1. Zr4SnC2Sb (11-20) surface (space group P-6m2, No. 187), 8.4 Å thick film: DFT-PBEsol E_surf 1.97 J/m²
2. Sc6S5 (space group C2/m, No. 12): vdW-DF-cx electronic DOS in a window of about ±0.4 eV centered on the Fermi energy 0.523 states/eV per atom
3. Pb2CdSTe2 (space group P-3m1), (11-20) surface, 4.3 Å film: HSEsol theoretical smallest direct gap 1.938 eV
4. InGeTe3 (space group P-31m, No. 162), sheet, 1-layer: HSE12 theoretical band gap 1.80 eV
5. Ti5Rh4Pt (1 1 0) surface (space group P4/mmm, No. 123), 8.2 Å thick film: WC WF 3.89 eV
6. Mg6Ga2N (space group Fm-3m, No. 225): rev-vdW-DF2 electronic DOS in a window of about ±0.2 eV centered on the Fermi energy 0.421 states/eV per atom
7. 6H hexagonal perovskite Ba3SrTa2O9, neutral Ba vacancy (6-fold site), 30-atom supercell: DFT (LDA) (remark: doubtful) total magnetic moment per cell 2 Bohr magnetons
8. TiV2C2 (space group Immm): MACE-MPA-0 (machine-learned potential) incompressibility 197 GPa